Computed values

Sn3Ge2 (Imm2), at 1 GPa
functional: AM05
density of states N(E) averaged over approximately EF ± 0.2 eV: 0.091 states/eV per atom

TaNbCu3Al3 (P4mm, tetragonal), under biaxial strain of -3% in the (001) plane
functional: r²SCAN+D3(BJ)-ATM
density of states N(E) averaged over approximately EF ± 0.2 eV: 0.464 states/eV per atom
energy difference ΔE with respect to the unstrained lattice: 19.93 meV atom⁻¹
half-trace of the in-plane stress tensor (compression negative): -7.960 GPa

Au3Pd2 (I4/mmm)
functional: r²SCAN+SOC
remark: doubtful
density of states N(E) averaged over approximately EF ± 0.2 eV: 0.442 states/eV per atom

YIrZn (Cmcm, orthorhombic)
functional: BEEF-vdW
density of states N(E) averaged over approximately EF ± 0.2 eV: 0.444 states/eV per atom

SnGe5 (P3m1, trigonal), P = 6 GPa
functional: WC
density of states N(E) averaged over approximately EF ± 0.2 eV: 0.044 states/eV per atom

NiRhAl2 (P3m1, trigonal)
functional: HSE12+SOC
density of states N(E) averaged over approximately EF ± 0.2 eV: 0.366 states/eV per atom
average Fermi velocity: 5.960 10⁵ m/s

TaWSi2C4 (P3m1, trigonal)
functional: SG4
density of states N(E) averaged over approximately EF ± 0.2 eV: 0.300 states/eV per atom

Sc2HfTe4 (Cmmm, orthorhombic)
functional: SG4
density of states N(E) averaged over approximately EF ± 0.2 eV: 0.551 states/eV per atom

Ba5In (P4/mmm)
functional: r²SCAN+SOC
density of states N(E) averaged over approximately EF ± 0.2 eV: 1.429 states/eV per atom

HfMg5 (Cmmm, orthorhombic)
functional: vdW-DF3-opt2
density of states N(E) averaged over approximately EF ± 0.2 eV: 0.660 states/eV per atom

Mo2TiSi3 (Amm2, orthorhombic), +1.5% uniaxial deformation along [010]
functional: DFT (PBEsol)
density of states N(E) averaged over approximately EF ± 0.2 eV: 0.171 states/eV per atom
energy difference ΔE with respect to the unstrained lattice: 3.060 meV atom⁻¹
applied uniaxial stress (σ > 0 for tension): 4.550 GPa

Sr2PdGa3 (P-6m2, hexagonal)
functional: r2SCAN meta-GGA
density of states N(E) averaged over approximately EF ± 0.2 eV: 0.613 states/eV per atom
free-carrier plasma energy averaged over all directions: 4.597 eV
unscreened plasma energy in the basal plane: 5.301 eV
intraband plasma energy for polarisation parallel to the c axis: 2.680 eV
⟨ρλ⟩ (orientational average): 14.52 10⁻¹⁶ Ω m²
ρ0λ within the basal plane: 11.70 10⁻¹⁶ Ω m²

ordered In0.6Ga0.2Al0.2Sb (R3m, rhombohedral)
functional: DFT-LDA
density of states N(E) averaged over approximately EF ± 0.2 eV: 0.039 states/eV per atom

TaVGa (Imma), +1% biaxial strain in the (100) plane
functional: optB88-vdW
density of states N(E) averaged over approximately EF ± 0.2 eV: 0.759 states/eV per atom

VPt5 (Cmmm)
functional: DFT-LDA
density of states N(E) averaged over approximately EF ± 0.2 eV: 1.202 states/eV per atom
spin polarization around the Fermi energy: 14.45 %
largest single-site spin moment (m_max): 0.432 μ_B

PbO2 (I41/amd)
functional: DFT-LDA
density of states N(E) averaged over approximately EF ± 0.2 eV: 0.484 states/eV per atom

W3TiCN3 (P4mm, tetragonal)
functional: HSE06 hybrid DFT
density of states N(E) averaged over approximately EF ± 0.2 eV: 0.378 states/eV per atom

Au2GaSb (R3m)
functional: WC
density of states N(E) averaged over approximately EF ± 0.2 eV: 0.358 states/eV per atom
average Fermi velocity: 10.19 10⁵ m/s

trigonal barium disilicide (P-3m1, trigonal), under biaxial strain of -1.5% in the (10-10) plane
functional: r2SCAN meta-GGA
density of states N(E) averaged over approximately EF ± 0.2 eV: 0.312 states/eV per atom
average Fermi velocity: 5.764 10⁵ m/s
energy difference ΔE with respect to the unstrained lattice: 3.745 meV atom⁻¹
half-trace of the in-plane stress tensor (compression negative): -1.542 GPa

Sc2NiAs (Amm2, orthorhombic)
functional: AM05
density of states N(E) averaged over approximately EF ± 0.2 eV: 0.699 states/eV per atom
average Fermi velocity: 2.559 10⁵ m/s

HfAuLi2 (F-43m)
functional: LDA (VWN)
density of states N(E) averaged over approximately EF ± 0.2 eV: 1.211 states/eV per atom
average Fermi velocity: 1.431 10⁵ m/s

Au3Ag2In (P-6m2, hexagonal)
functional: DFT (PBEsol)
density of states N(E) averaged over approximately EF ± 0.2 eV: 0.280 states/eV per atom

LaNiO2 (P4/mmm, tetragonal), under biaxial strain of -0.8% in the (001) plane
functional: HSE06 hybrid DFT
density of states N(E) averaged over approximately EF ± 0.2 eV: 0.068 states/eV per atom
spin polarization around the Fermi energy: 65.57 %
largest single-site spin moment (m_max): 1.007 μ_B

rock-salt tin monophosphide
functional: HSE06 hybrid DFT
density of states N(E) averaged over approximately EF ± 0.2 eV: 0.287 states/eV per atom
average Fermi velocity: 15.35 10⁵ m/s

Al8Ga (I4/mmm, tetragonal)
functional: PBEsol+D3(BJ)
density of states N(E) averaged over approximately EF ± 0.2 eV: 0.413 states/eV per atom

PtAg3 (Pm-3m, cubic)
functional: PBEsol+SOC
remark: doubtful
density of states N(E) averaged over approximately EF ± 0.2 eV: 0.342 states/eV per atom

Mg2Pd2Ga (Immm, orthorhombic)
functional: HISS
density of states N(E) averaged over approximately EF ± 0.2 eV: 0.306 states/eV per atom
G_VRH: 30.38 GPa
aggregate Young's modulus Y (VRH): 81.78 GPa
VRH Poisson's ratio: 0.346
longitudinal sound speed in the polycrystalline material: 4.521 km/s
shear sound speed (polycrystalline): 2.194 km/s

GaAl2N2As (Cm, monoclinic), fixed GaAl2N2P cell
functional: DFT (PBEsol)
density of states N(E) averaged over approximately EF ± 0.2 eV: 0.099 states/eV per atom

RhCu2In (P4/mmm)
functional: TASK
density of states N(E) averaged over approximately EF ± 0.2 eV: 0.223 states/eV per atom
average Fermi velocity: 7.359 10⁵ m/s

NbIrCo (P63/mmc), at 4 GPa
functional: HSE06 hybrid DFT
density of states N(E) averaged over approximately EF ± 0.2 eV: 0.508 states/eV per atom

B4N2AsP (Pm, monoclinic), P = 1.5 GPa
functional: DFT (PBEsol)
density of states N(E) averaged over approximately EF ± 0.2 eV: 0.038 states/eV per atom

EuMn2Sb2 (P3m1, trigonal)
functional: r2SCAN meta-GGA
density of states N(E) averaged over approximately EF ± 0.2 eV: 0.423 states/eV per atom
spin polarization around the Fermi energy: 90.38 %
largest single-site spin moment (m_max): 6.880 μ_B